formula  space group  case  theory  result
Li2AgBi  P4/mmm, No. 123  P4/mmm ordering, 67% unlike pairs  PET-OMAD-S (machine-learned potential)  total energy with respect to the Fm-3m-ordered phase 29.39 meV/atom
LiGa  Fd-3m  -  PET-MAD-S 1.6 (machine-learned potential)  VRH shear modulus G 38.52 GPa; Young's modulus E in the Hill approximation 91.34 GPa; elastic constant C11 75.13 GPa; elastic constant C12 35.10 GPa; elastic constant C44 59.59 GPa; Voigt-Reuss-Hill Poisson ratio ν_VRH 0.186